LAK on r2SCAN geometries run on amorphous ternary oxide containing indium and zinc in a mole ratio of 1 to 3, Zn atom (bonded to 4 O; to 5 O without the defect; 2.49 Å from the defect) at an O vacancy (charge +2; the missing O was bonded to 2 In and 2 Zn; nearest metals In at 2.2 Å, Zn at 2.5 Å, Zn at 2.5 Å, In at 2.7 Å and In at 3.2 Å) (remark: such values missed their lab check; a learned potential made the glass) finished: quadrupole coupling C_Q of ⁶⁷Zn = 58.4 MHz
optB88-vdW//rev-vdW-DF2 run on tmeda adsorbed on Al/Ni-terminated NiAl(110), tmeda: tetramethylethylenediamine (remark: the same calculation in rev-vdW-DF2 missed its lab check) finished: adsorption energy (negative if bound) = -1.57 eV, formation energy (against CH4(g), NH3(g) and H2(g)) = 4.14 eV
rev-vdW-DF2 run on COH on the Si/Ti-terminated C54 TiSi2(131) surface (a < b < c setting) (remark: this method missed its lab check) finished: formation energy (against CH4(g), H2O(g) and H2(g)) = 1.52 eV
ωB97M-V//r2SCAN+rVV10 run on amorphous SiO2 with 4.1 OH per nm², reaction Ru(C6H6)(chd) → Ru(C6H6)* + chd (Ru(C6H6)(chd) = (benzene)(1,3-cyclohexadiene)ruthenium) at a full inhibitor layer of bis(dimethylamino)dimethylsilane (bound by SiMe2(NMe2)2 + H* → SiC4H12N* + C2H7N; 2.1 per nm²), 1.45 nm² cell (remark: not checked against measurements; includes a rearrangement of the surface; one patch of a glass that a learned potential made; the slab has a lower form) finished: reaction energy (from the separated reactants to the separated products) = 3.31 eV
scalar-relativistic r2SCAN run on Tc + Ta system (two neutral atoms in free space), classical trajectories on the repulsive branch of the lowest potential curve found, Ta impinging on stationary Tc, laboratory impact energy (remark: not checked against measurements) finished: nuclear stopping cross section (at 285 eV) = 594 eV Å², nuclear stopping cross section (at 854 eV) = 1230 eV Å², nuclear stopping cross section (at 2848 eV) = 2460 eV Å², nuclear stopping cross section (at 8544 eV) = 4170 eV Å²
HSE06+rVV10 on r2SCAN+rVV10 geometries run on single Rh atom on freestanding pristine monolayer 1H-MoTe2 (remark: not checked against measurements; a trap on the path costs more to leave) finished: barrier to pass through the sheet from where it lands = 0.98 eV
r2SCAN on HSE06 geometries run on c-BN, N self-interstitial (N_i), charge +1, spin 1, about D2d symmetry, nucleus: N with 1 N at 1.24 Å and 2 B at 1.49 Å, part of the defect and with the most spin, mean of 2 alike (remark: in a test radical the isotropic part was over 25% off the all-electron value) finished: isotropic ¹⁴N hyperfine coupling a = 24.5 MHz, axial ¹⁴N hyperfine coupling b (A∥ = a + 2b) = 18.8 MHz
r2SCAN+rVV10 run on otherwise H-covered Si(001)-2×1, reaction F* + H* → HF(g) (recombinative desorption) at the two atoms of one dimer (Ge-F and Ge-H), 2.36 nm² cell finished: F-H distance at the transition state (a bond that the reaction forms) = 1.21 Å, Ge-H distance at the transition state (a bond that the reaction breaks) = 1.85 Å, Ge-F distance at the transition state (a bond that the reaction breaks) = 2.03 Å, lower bound on the transition state's imaginary frequency = 1034 cm-1